Calculations on GdNbSiN4 [No. 15] with r2SCAN meta-GGA yield a volume of 13.8 Å³/atom.